(0001)-oriented wurtzite AlN between short-circuited titanium-terminated TiN(111) electrodes, 8 cation planes thick, rock-salt TiN strained to fit the film, abrupt single-domain model, with 2/3 N added for each outermost cation at its top interface, polarized away from the top interface, planes counted from the interface that the polarization points away from
functional: r2SCAN+rVV10
remark: not checked against measurements; an electrode reconstructed
out-of-plane polar cation-anion offset in cation plane 7: 0.58 Å
out-of-plane polar cation-anion offset in cation plane 8: 0.62 Å

a shorted capacitor of tetragonal (P4mm) KNbO3 (001) between TiN(001) electrodes, 16 cation planes thick, ending in NbO2 below and KO above, rock-salt TiN strained to fit the film, started as one domain, polarized toward the top interface, polarity named as it started, planes counted from the interface that the polarization points away from
functional: r2SCAN+rVV10
remark: not checked against measurements; the electrode is strained by up to 6.0%; the film split into two opposed domains, so its polarization and field are only means
out-of-plane polar cation-anion offset in cation plane 7: 0.06 Å
out-of-plane polar cation-anion offset in cation plane 8: 0.02 Å
out-of-plane polar cation-anion offset in cation plane 9: -0.02 Å
out-of-plane polar cation-anion offset in cation plane 10: -0.04 Å
out-of-plane polar cation-anion offset in cation plane 11: -0.10 Å
out-of-plane polar cation-anion offset in cation plane 12: -0.09 Å